Simulation summary

Formula & Symmetry & System & Functional & Remark & Result \\
\hline
epsilon-Cu$_{3}$Sn & Pmmn, orthorhombic & (001) surface plane, 4.8 Å thick film & r2SCAN+SOC & doubtful & density of electronic states g(E) within roughly 0.2 eV on either side of the Fermi level 0.324 states/eV per atom \\
Sc$_{4}$IrCu$_{2}$Al & R$\bar{3}$m, rhombohedral & (10$\bar{1}$0) surface plane, 6.6 Å thick film & LDA & - & density of electronic states g(E) within roughly 0.2 eV on either side of the Fermi level 0.740 states/eV per atom \\
HfTiAsP & P-3m1 & (11-20) surface, 5.4 Å film & PBEsol & - & density of electronic states g(E) within roughly 0.2 eV on either side of the Fermi level 0.478 states/eV per atom \\
Ta$_{2}$Ru & P4/mmm, tetragonal & - & HISS+SOC & - & density of electronic states g(E) within roughly 0.2 eV on either side of the Fermi level 0.407 states/eV per atom \\
ZrTiAg & P4/nmm, tetragonal & (001) surface plane, 9.3 Å thick film & HSE06 & - & density of electronic states g(E) within roughly 0.2 eV on either side of the Fermi level 0.926 states/eV per atom \\
Mo3Ge2Si4 & I4/mmm & (101) surface, 9.6 Å film & r²SCAN & - & density of electronic states g(E) within roughly 0.2 eV on either side of the Fermi level 0.403 states/eV per atom \\
La4SnSe3 & I4/mmm & (100) surface, 9.2 Å film & PBEsol & doubtful & density of electronic states g(E) within roughly 0.2 eV on either side of the Fermi level 0.401 states/eV per atom \\
HfZr$_{2}$TiN$_{2}$ & Amm2, orthorhombic & (010) surface plane, 15.2 Å thick film & PBEsol & - & density of electronic states g(E) within roughly 0.2 eV on either side of the Fermi level 0.752 states/eV per atom \\
HfZrMoZn & P4mm, tetragonal & - & HSE06 & - & density of electronic states g(E) within roughly 0.2 eV on either side of the Fermi level 0.737 states/eV per atom; mean carrier speed at the Fermi energy 4.509 10⁵ m/s \\
Mg$_{2}$InN & - & (11$\bar{2}$0)-oriented slab, slab thickness of about 8 Å, surface indexed in the ordered cell & PBEsol & doubtful & density of electronic states g(E) within roughly 0.2 eV on either side of the Fermi level 0.285 states/eV per atom \\
Li3SmBi2 & P-3m1 & (11-20) surface, 4.7 Å film & PBEsol & - & density of electronic states g(E) within roughly 0.2 eV on either side of the Fermi level 1.822 states/eV per atom; electron spin polarization in an energy window around E$_{F}$ 78.40 %; largest atomic spin magnetic moment 5.607 μB \\
Ti$_{6}$RhCu & I4/mmm, tetragonal & (100) surface plane, 10.6 Å thick film & HISS & - & density of electronic states g(E) within roughly 0.2 eV on either side of the Fermi level 0.644 states/eV per atom \\
ScZrInGa & P4mm, tetragonal & (110) surface plane, 8.7 Å thick film & TASK & - & density of electronic states g(E) within roughly 0.2 eV on either side of the Fermi level 0.720 states/eV per atom \\
TiNbO4 & - & (110) film, about 7 Å thick ({100} on the underlying tetragonal axes), with Se for the outermost O & LDA & - & density of electronic states g(E) within roughly 0.2 eV on either side of the Fermi level 0.472 states/eV per atom \\
MgY$_{8}$S$_{4}$ & I4/m, tetragonal & (101) surface plane, 11.0 Å thick film & LDA & - & density of electronic states g(E) within roughly 0.2 eV on either side of the Fermi level 0.910 states/eV per atom \\
BaAuSn$_{3}$ & I4mm, tetragonal & (100) surface plane, 7.5 Å thick film & PBEsol & doubtful & density of electronic states g(E) within roughly 0.2 eV on either side of the Fermi level 0.557 states/eV per atom \\